Calculated properties

| Crystal | Space group | System | Theory | Remark | Electron band mass [m_e] |
|---|---|---|---|---|---|
| ordered Mg0.4Zn0.6O | Imm2, orthorhombic | (001) in-plane biaxial strain of -1.5% | DFT-PBEsol | - | 0.24 |
| Hf2ZrTiO8 | P-42m, tetragonal | - | LAK | - | 2.16 |
| In7GaSe5S3 | P3m1, trigonal | - | r2SCAN+D3(BJ) | - | 0.20 |
| CsRbBr2I4 | R-3m, rhombohedral | - | DFT (LDA) | - | 0.53 |
| Sr2SnS3 | C2/c, monoclinic | - | TASK | - | 0.40 |
| Na4HgP2 | R-3m, rhombohedral | uniaxially strained by -0.75% along [0001] | DFT-r2SCAN | - | 0.90 |
| Rb2BaCd2S4 | C2/m, monoclinic | lattice fixed to that of Cs2BaCd2S4 | DFT-PBEsol | - | 0.27 |
| Ta2O5 | C2/m, monoclinic | - | rVV10 | - | 0.44 |
| ZnGaAlSe4 | I-4, tetragonal | - | optB86b-vdW | - | 0.16 |
| AlGaS2Se | Cmc21, orthorhombic | (010) in-plane biaxial strain of +1.6% | HSE06+D3 | - | 0.42 |
| Ruddlesden-Popper Ba2ZrO4 | - | +4.5% shear, axes [001] and [100] | DFT-r2SCAN | doubtful | 0.56 |
| MgGeO3 | P21/m, monoclinic | +3% [010] uniaxial strain, lateral dimensions fixed | rev-vdW-DF2 | - | 0.37 |
| Na2Au2SeS5 | C2, monoclinic | - | DFT-r2SCAN | - | 0.53 |
| C10H10O4Te2 | P-1 | at 0.5 GPa | r2SCAN+D4+SOC | - | 1.38 |
| C6H17BiN2O5 | P-1, triclinic | - | rVV10 | - | 1.93 |
| CaC4O4 | I41/amd, tetragonal | uniaxially strained by -1.6% along [100] | DFT-r2SCAN | - | 2.01 |
| C10H8N2S | P-1 | at 3 GPa | HSE06+D3(BJ) | - | 2.33 |
| Pb2Mg5S4Se3 | R3m | - | DFT-r2SCAN | - | 1.07 |
| C5H5ClIAs | P21/m, monoclinic | P = 2 GPa | TASK | doubtful | 1.44 |
| GaAl4PAs4 | R3m | - | DFT (LDA) | - | 0.33 |
| C12H32N2Se9 | C2 | - | DFT (LDA) | - | 4.39 |
| CClN | Pmmn, orthorhombic | - | r2SCAN+D3(BJ) | - | 0.91 |
| Sc2ZnSnN4 | Pm, monoclinic | - | DFT-PBEsol | - | 0.18 |
| Y2NiZnO6 | C2/m, monoclinic | - | DFT-HSE06 | - | 1.66 |
| C6H8N2O2 | P21/c, monoclinic | - | PBEsol+D3 | - | 2.22 |
| Ca2ZrO2Se2 | I4/mmm | - | DFT-PBEsol | - | 0.61 |
| GaS | R-3m, rhombohedral | uniaxially strained by +1.2% along [11-20] | DFT-r2SCAN | doubtful | 0.51 |
| Hf2Ti2SnS10 | C2/m, monoclinic | - | rev-vdW-DF2 | doubtful | 0.67 |
| Si2C3 | C2/m, monoclinic | uniaxially strained by -1% along [100] | GLLB-SC | - | 0.61 |
| CdInBr3 | Pnma | on the lattice of MgInBr3 | DFT-r2SCAN | - | 0.55 |
| C3H2F6O4S2 | P21, monoclinic | P = 2 GPa | PBEsol+D3(BJ) | doubtful | 4.63 |
| GaSBr | Amm2, orthorhombic | - | TPSS | - | 0.32 |